r2SCAN+rVV10 on rev-vdW-DF2 geometries run on bare SnO2(110) in the rutile structure, ordered monolayer of the phosphonic acid C11H25O4P (R-PO(OH)2 → RPO3H* + H*, R = 11-hydroxyundecyl, H* on a surface anion) (remark: not checked against measurements; sensitive to the slab's thickness; a small difference, which magnifies errors; at one density or more, a proton has passed between the heads, so the equation gives their average form; at one density or more, protons moved, so the layer isn't quite the equation's product) finished: reaction energy per added molecule (on going from 2.33 to 3.11 per nm², negative if favourable) = -3.1 eV